DFT results

We ran r2SCAN+rVV10 on CF4 adsorbed on amorphous SiO2 with 4.1 Si-CH3 per nm² (coverage 0.69 per nm², intact) (remark: one small patch, and a learned potential made the glass) and found that its net Bader charge on the adsorbate is -0.02 e and its vacuum level shift on adsorption is 0.02 eV.
We ran PBEsol ΔSCF on HSE06 geometries on a Si atom (bonded to 4 O at 1.59 to 1.62 Å; 4.3 Å into the amorphous SiO2 from the interface at the Si face (0001) of 4H-SiC) in a stack of model 3 of SiO2 on polar 4H-SiC surfaces (remark: atoms' shifts narrowly missed their lab check; one small model of the interface; the frozen core made Si's shifts 12% too large in test molecules; includes this model's interface dipole) and found that its core-level Si 2p binding-energy shift (relative to the mean line inside the 4H-SiC) is 2.49 eV, its initial-state part of the Si 2p shift (relative to the mean line inside the 4H-SiC) is 0.93 eV and its final-state (screening) part of the Si 2p shift (relative to the mean line inside the 4H-SiC) is 1.56 eV.